Computed values

Q: What does r²SCAN+D4 give for Ga₂(SO₄)(TeO₃)(OH)₂ (space group P2₁/m)?
A: The formation energy per atom is -1.57 eV per atom.